We ran DFT-r2SCAN on an O atom (bonded to 3 In; 2.67 Å from the defect) at an O vacancy with one H 2.4 Å away (charge -1; as H on metal; the missing O was bonded to 1 In and 3 Zn; the metals nearest to the vacant site are In at 1.7 Å, Zn at 1.8 Å, Zn at 2.0 Å, Zn at 2.3 Å and In at 3.3 Å) in amorphous indium zinc oxide with an atomic In:Zn ratio of 1:3 (remark: such values missed their lab check; a learned potential made the glass; it may ionize in a larger cell; metals trap two of the electrons, and in HSE06 such forms are almost never as stable as charge +1) and found that its electric quadrupole coupling constant C_Q of the O-17 nucleus is 4.98 MHz and its electric-field-gradient (EFG) asymmetry η is 0.26.

When an isolated Re atom on a single MoTe₂ layer is calculated with r2SCAN+rVV10 (remark: the adatom is metastable, as it's lower once it enters or rearranges the surface), the d_min(adatom–Te) at the lowest-energy adsorption site is 2.51 Å, the vertical adatom height in the most favourable adsorption site, referenced to the clean surface's outermost atom is 1.09 Å, the Bader charge at the lowest-energy site is 0.02 e and the absolute Hirshfeld spin moment of the adatom at its most stable site is 2.03 Bohr magnetons.

We ran PBEsol on HSE06 geometries on a substitutional Pt dopant next to a substitutional S dopant in diamond cubic Si (Fd3̄m, #227) (charge 0, spin 1, about C3v symmetry, nucleus: Si with 4 Si at 2.36 Å, 7.7 Å from the atom with the most spin, mean of 6 alike) (remark: the ground state is unsure; a mean over unlike nuclei or directions; not a gapped ground state in this method; sensitive to the k-mesh) and found that its spin-up minus spin-down electron count in the atom's Voronoi cell is 0.011 electrons.

We ran r2SCAN+rVV10//rev-vdW-DF2 on the sublimation Fe2(hmds)2(NHtBu)2(s) → Fe2(hmds)2(NHtBu)2(g) (ordered model of a disordered molecular solid, P21/c symmetry, primitive-cell Z = 2) (remark: the same calculation in rev-vdW-DF2 missed its lab check on differences between like compounds; the crystal's bond lengths may be wrong, to judge by measurements) and found that its E_sub (no ZPE or thermal corrections) is 144.1 kJ mol⁻¹ and its enthalpy of sublimation at 298 K, estimated as the static sublimation energy minus 2RT is 139.1 kJ mol⁻¹.

We ran DD-PBE0 on HSE06 geometries on Zn replacing Ge in rutile GeO₂ (charge -1, spin 1/2, about D2h symmetry, nucleus: Ge with 6 O at 1.87 to 1.91 Å, 5.32 Å from the atom with the most spin, mean of 4 alike) and found that its ⁷³Ge quadrupolar coupling constant is 17.8 MHz and its spin-up minus spin-down electron count in the atom's Voronoi cell is 0.000 electrons.

We ran r2SCAN+rVV10//rev-vdW-DF2 on AlH(CH₃)I on Al/Cu-terminated η2-CuAl(001) (axis setting b < c < a) (remark: the same calculation in rev-vdW-DF2 missed its lab check on binding energies) and found that its harmonic Gibbs free energy of adsorption at 10 Pa and 200 °C is -0.97 eV, its harmonic Gibbs free energy of adsorption at 10 Pa and 300 °C is -0.69 eV and its harmonic Gibbs free energy of adsorption at 10 Pa and 400 °C is -0.42 eV.

We ran rev-vdW-DF2 on the reaction MoO2Br* → MoOBr* + O* on Si-terminated Mo5Si3(110) (remark: this method missed its lab check; the barrier may be far too high, as the top wasn't joined to the reactant; no saddle, as the path falls straight to the products) and found that its energy barrier of the proposed pathway from the adsorbed reactant is 0.44 eV.

We ran PBEsol on HSE06 geometries on Cu on Mg's site in MgO (Fm-3m) (charge 0, spin 1/2, about D4h symmetry, nucleus: Mg with 6 O at 2.06 to 2.11 Å, 4.22 Å from the atom with the most spin, mean of 4 alike) and found that its ²⁵Mg quadrupolar coupling constant CQ is -1.71 MHz and its spin-up minus spin-down electron count in the atom's Voronoi cell is 0.002 electrons.

We ran r2SCAN with HSE06 band edges on Au replacing Ga in Ga₃AlP₄ (P4̄3m, #215) (ordered structure, atoms exchanged with the bulk elements) (remark: not checked against measurements) and found that its formation energy with the Fermi level at midgap is 2.25 eV and its most stable charge state with the Fermi level at midgap is -1 e.

When the reactant complex of the gas-phase protolysis MoHCp(CO)3 + HCOOH → Mo(HCOO)Cp(CO)3 + H2 (singlet) is calculated with r2SCAN-D4//ωB97X-D3(BJ) (remark: not checked against measurements), the enthalpy minus the summed enthalpies of the isolated reactants, all at 298 K is -19.4 kJ mol⁻¹.

We ran DD-PBE0 on HSE06 geometries on Cd replacing Ga next to Fe replacing Ga in wurtzite GaN (P6₃mc, #186) (charge -1, spin 5/2, about Cs symmetry, nucleus: Ga with 4 N at 1.94 to 1.95 Å, 3.17 Å from the atom with the most spin, mean of 2 alike, the higher in isotropic coupling's size of 2 such) (remark: the isotropic part lacks core polarization) and found that its ⁶⁹Ga isotropic hyperfine coupling is 7.04 MHz and its axial hyperfine coupling constant b of ⁶⁹Ga (with A∥ = a + 2b) is 0.92 MHz.

We ran rev-vdW-DF2 on HfF₄* → HfF₃* + F* on Hf/N-terminated HfN(100) (remark: this method missed its lab check) and found that its activation energy from the adsorbed reactant is 1.23 eV and its apparent activation energy relative to the gas-phase reactant is -2.00 eV.

When a lattice vacancy next to a H interstitial in Ge-I (at the measured lattice, charge -2, spin 1/2, about Cs symmetry, nucleus: Ge with 4 Ge at 2.45 to 2.49 Å, 4.31 Å from the atom with the most spin, mean of 2 alike) is calculated with PBEsol on HSE06 geometries (remark: probably depends on the cell's size; sensitive to the k-mesh), the spin-up minus spin-down electron count in the atom's Voronoi cell is 0.030 electrons.

When an O atom (bonded to 2 In and 1 Ga; 2.88 Å from the defect) at an O vacancy holding two H (charge 0; as two H on metals; the missing O was bonded to 1 In and 2 Ga; nearest metals Ga at 2.0 Å, In at 2.1 Å, Ga at 2.5 Å, In at 3.0 Å and Ga at 3.4 Å) in amorphous In-Ga-Zn oxide (In:Ga:Zn = 2:3:1) is calculated with HSE06 on r2SCAN geometries (remark: such values missed their lab check; a learned potential made the glass), the electric quadrupole coupling constant C_Q of the O-17 nucleus is 5.35 MHz.

We ran optB88-vdW//rev-vdW-DF2 on the reaction AlH(acac)* → Al(acac)* + H* on Al/Ru-terminated RuAl(110) (acac: acetylacetonate) (remark: the same calculation in rev-vdW-DF2 missed its lab check; the top lies below the separated reactants or products) and found that its activation energy from the adsorbed reactant is 0.13 eV.

We ran HSE06 at r2SCAN's lattice on O replacing P next to Si replacing In in zinc-blende InP (charge 0, Cs symmetry, local vibrational mode: the 3rd highest of 8) and found that its harmonic vibrational frequency (64-site supercell, single k-point) is 405 1/cm.

When gaseous AsMe2(NiPr2) (name: (diisopropylamino)dimethylarsine) is calculated with r2SCAN-D4//ωB97X-D3(BJ) (remark: not checked against measurements; the ion is at best metastable), the adiabatic IE is 6.82 eV.

We ran B3LYP-D4/C-PCM on the third transition state in the aqueous cleavage of the Si-O bond of Si-OH at a corner of the cage Si4O6, whose other corners bear H (a cluster model of SiO2) by HF (3 further explicit waters, etchant at 1 mol/L, associative path; at this point: Si-O breaks) and found that its Si-O bond distance (bond to the leaving group) is 2.530 Å and its absolute value of the imaginary frequency is 78 1/cm.

When a Ga atom (bonded to 4 O; 3.68 Å from the defect) at an O vacancy (charge +2; the missing O was bonded to 2 Ga and 1 Zn; nearest metals Ga at 2.0 Å, Ga at 2.1 Å, Zn at 2.1 Å, Ga at 2.2 Å and Ga at 3.2 Å) in amorphous gallium zinc oxide with an atomic Ga:Zn ratio of 1:1 is calculated with DFT-r2SCAN (remark: not checked against measurements; a learned potential made the glass; includes a lasting rearrangement of the glass; without the cell's charged background, about 0.2 eV higher per unit of positive charge; with the core hole its sign may differ), the Ga 1s XPS binding energy shift (initial-state approximation) referenced to the mean of all Ga sites in the defect-free film is 0.10 eV and the defect-induced initial-state shift in the Ga 1s binding energy of the same atom is 0.50 eV.

We ran DFT-r2SCAN on Be replacing Ti in rhombohedral BaTiO₃ (R3m, #160) (remark: this charge state isn't settled) and found that its d_min(Be–O), q = +2 is 1.64 Å, its Be off-site displacement, q = +2 is 0.71 Å, its d_min(Be–O), q = +1 is 1.65 Å and its Be off-site displacement, q = +1 is 0.66 Å.

We ran DFT-HSE06 on vanadium replacing Hf in hafnon (HfSiO₄) (charge 0, spin 1/2, about D2d symmetry, nucleus: O with 1 Si at 1.63 Å, 1 V at 2.05 Å and 1 Hf at 2.27 Å, 2.05 Å from the atom with the most spin, mean of 4 alike) and found that its ¹⁷O A-tensor eigenvalue of smallest magnitude is 1.41 MHz, its intermediate-magnitude principal value of the ¹⁷O hyperfine tensor is 10.4 MHz, its ¹⁷O A-tensor eigenvalue of largest magnitude is 13.4 MHz and its core-polarization contribution to the ¹⁷O isotropic hyperfine coupling constant is 0.62 MHz.

We ran LAK on r2SCAN geometries on an O atom (bonded to 3 In and 1 Zn; 2.56 Å from the defect) at an O vacancy with one H 3.5 Å away (charge -1; as H on metal; the missing O was bonded to 3 In and 1 Zn; the metals nearest to the vacant site are In at 1.9 Å, In at 2.2 Å, In at 2.2 Å, In at 2.4 Å and Zn at 2.9 Å) in amorphous phase of In-Ga-Zn-O with 4:2:3 cation stoichiometry (remark: such values missed their lab check; a learned potential made the glass; it may ionize in a larger cell; metals trap two of the electrons, and in HSE06 such forms are almost never as stable as charge +1; the sign means little, as η is near 1) and found that its electric quadrupole coupling constant C_Q of the O-17 nucleus is -2.88 MHz.

We ran TASK on an O vacancy near the interface of Al2O3 on As-terminated In0.5Ga0.5As(001) (1.3 Å into the amorphous Al2O3 from interface 2, the lower As-terminated (001) face of In0.5Ga0.5As against Al2O3, at a site bonded to 3 Al) (remark: one site in one model; includes a wider rearrangement of the stack; not converged with the cell's size; a lower structure may be missing; the same calculation in HSE06 missed its lab check) and found that its Hubbard U of the defect level, U_eff, with q = +1 as the middle charge state is -1.56 eV.

We ran r2SCAN+rVV10 on the band of the Si-O stretch of OH bonded to Si (one mode per cell) at the reacting site after the step O-H* + Hf(NEt2)4 → O-Hf(NEt2)3* + HNEt2 on α-cristobalite SiO2(101) with 4.9 single silanols per nm² (1.6 nm² cell) (remark: such values missed their lab check in r2SCAN+rVV10; the product may have lower forms) and found that its ν̃_harm is 978 1/cm and its ω_harm (D in place of H) is 973 1/cm.

We ran binary-encounter-Bethe (BEB) theory on G0W0 levels//ωB97X-D3(BJ) on gaseous GeCl2(thf) (name: dichloro(tetrahydrofuran)germanium) (remark: not checked against measurements) and found that its electron-impact total ionization cross section (TICS) at 70 eV is 23.2 Å², its electron-impact total ionization cross section (TICS) at 100 eV is 22.3 Å², its electron-impact total ionization cross section (TICS) at 200 eV is 17.4 Å², its electron-impact total ionization cross section (TICS) at 500 eV is 10.0 Å² and its electron-impact total ionization cross section (TICS) at 1000 eV is 6.04 Å².

When SiH₂I₂ on Si-terminated TaSi₂(101̄2) with a preadsorbed CH₃O density of 7.9 × 10¹⁴ cm⁻² (periodic surface cell of 1.53 square nanometres) is calculated with r2SCAN+rVV10//rev-vdW-DF2 (remark: the same calculation in rev-vdW-DF2 missed its lab check on clean surfaces; the surface itself rearranges; the layer rearranges into a lower form than its reference; an adsorbed state may be short-lived; it may split as it lands; the layer has a lower arrangement that the search missed; the search may have missed a lower arrangement of the layer; may include a further rebuilding of the surface; it binds differently on the clean surface), the E_ads − E_ads(clean surface), positive if weaker is 0.75 eV.

We ran DFT-HSE06 on Nb replacing Hf next to Si replacing Hf in monoclinic HfO₂ (ground-state structure at each charge state q) (remark: the supercell may bias an open shell's anisotropy; not checked against measurements) and found that its ΔE^f (q = -1, EF = Ev, hydrostatic, ΔV/V0 = -1.5%) is -84 meV, its ΔE^f (q = -1, EF = Ev, hydrostatic, ΔV/V0 = +1.5%) is 104 meV, its strain-induced shift in formation energy under -2% in-plane biaxial strain on (001), q = -1, EF = E_VBM is -470 meV, its strain-induced shift in formation energy under +2% in-plane biaxial strain on (001), q = -1, EF = E_VBM is 372 meV, its ΔEf (q = -1, EF = E_VBM) at -1% strain under uniaxial stress along [100] is 2 meV and its ΔEf (q = -1, EF = E_VBM) at +1% strain under uniaxial stress along [100] is 4 meV.

We ran r2SCAN on HSE06 geometries on C replacing O next to Sr replacing Zr in monoclinic ZrO₂ (P2₁/c, #14) (charge +1, spin 1/2, on the O site with 3 Zr at a mean 2.09 Å, about C1 symmetry, nucleus: O with 1 C at 1.35 Å, 2 Zr at 2.12 to 2.66 Å and 1 Sr at 2.34 Å, 1.35 Å from the atom with the most spin) (remark: this charge is never the stable one) and found that its ¹⁷O nuclear quadrupole coupling e²Qq/h is -7.53 MHz and its spin-up minus spin-down electron count in the atom's Voronoi cell is 0.101 electrons.

When CH4 adsorbed on Ru/Si-terminated CsCl-type RuSi(110) precovered with 8.2 CH3 per nm² (0.97 nm² cell) is calculated with rev-vdW-DF2 (remark: the surface itself rearranges), the net charge of the adsorbed species by Bader analysis is 0.00 e, the adsorption-induced work function shift Δφ is -0.04 eV and the highest harmonic vibrational frequency of the adsorbate is 3060 1/cm.

When an added Al atom (bonded to 5 O at 1.77 to 2.02 Å; 3.3 Å into the monoclinic HfO2(010) from the electrode's outer plane) at Al on Hf's site (3.3 Å into the monoclinic HfO2(010) from the electrode's outer plane) in a stack of monoclinic HfO₂(010) sandwiched between TiN(001) electrodes is calculated with LAK ΔSCF on r2SCAN geometries (remark: atoms' shifts narrowly missed their lab check; one small model of the interface; the stack has a lower, rebuilt form; the oxide's binding energies are probably too high), the Fermi-level-referenced Al 2p binding energy (calibrated with one measured line) is 75.37 eV.

We ran DFT-r2SCAN on an In atom (bonded to 5 O; 3.84 Å from the defect) at an O vacancy holding one H (charge +1; as H on metal; the missing O was bonded to 3 In and 1 Ga; nearest metals In at 2.0 Å, In at 2.4 Å, Ga at 2.5 Å, In at 2.6 Å and In at 2.8 Å) in amorphous indium gallium oxide with an atomic In:Ga ratio of 3:1 (remark: such values missed their lab check, which had only other elements; a learned potential made the glass; includes a lasting rearrangement of the glass) and found that its ¹¹⁵In NQCC (C_Q) is -206 MHz and its electric-field-gradient (EFG) asymmetry η is 0.51.

When the gas-phase dissociation Bi(NMe2)3⁺ → Bi(NMe2)2 + NMe2⁺ (rearranged) is calculated with ωB97M-V//ωB97X-D3(BJ) (remark: not checked against measurements), the E_diss at 0 K is 0.79 eV.